Crystal, Symmetry, Method, Remark, Result
Ge1 Mn8 Ru4 Si3, #215, GGA-PBEsol, doubtful, net moment 0.50 μB per atom
Bi3SbTe6, Cm, PBEsol+D3(BJ), doubtful: it includes the strain energy of another functional's geometry, energy of formation -0.17 eV per atom
Mg1 Sb2, #11, GGA-PBEsol, -, density of states within about 0.2 eV of the Fermi level 0.330 states/eV per atom; shear modulus (Hill average) 16.93 GPa; Young's modulus (Hill average) 44.56 GPa
C1 Hf4 N1, #65, GGA-PBEsol, -, lattice constant a 7.522 Å; lattice constant b 7.540 Å; lattice constant c 3.273 Å; density 13.24 g/cm³; mean distance to the nearest neighbour 2.231 Å; shortest distance between two atoms 2.226 Å